crystal  space group  system  method  median optical excitation energy [eV]
AlYPAs  Cm, no. 8  constrained to the SbAlPAs lattice  r²SCAN  3.301
Sc$_2$Ge$_2$O$_5$  P$\bar{3}$m1, no. 164  -  r²SCAN  5.221
NbYPb$_2$O$_6$  C2/m, no. 12  constrained to the Pb$_2$LaNbO$_6$ lattice  GGA-PBEsol  5.482
Nb2Os3Sn2  R3m  -  GGA-PBEsol  2.568
NiRbO$_6$I  P312, no. 149  pressure: 1.5 GPa  HSE06+BSE  5.096
Cd$_2$BeTe$_3$  Cmc2$_1$, no. 36  constrained to the BeHg$_2$Te$_3$ lattice  GGA-PBEsol  4.194
chalcopyrite silver gallium diselenide  I$\bar{4}$2d, no. 122  -  r²SCAN  4.839
HfSiC2  R3m  -  mTASK  5.970
SnHgSeTe  P6$_3$mc, no. 186  pressure: 1.5 GPa  r2SCAN+rVV10  3.100
AlAgBaF$_6$  P312, no. 149  pressure: 6 GPa  TPSS  14.21
Ga5H9  I4mm  at 0.5 GPa  TASK  6.782
Sn$_5$Ge$_3$O$_8$  I4mm, no. 107  -  mBJ  4.952
GaCuZn$_2$Se$_4$  Fmm2, no. 42  -  Hartree-Fock  13.74
Zn3CrO6  R3  -  mBJ  2.693
ZnPb$_3$S$_4$  P$\bar{4}$3m, no. 215  -  HSE06+BSE  4.266
AuSbS$_2$  Pnma, no. 62  -  r2SCAN+D3(BJ)  3.354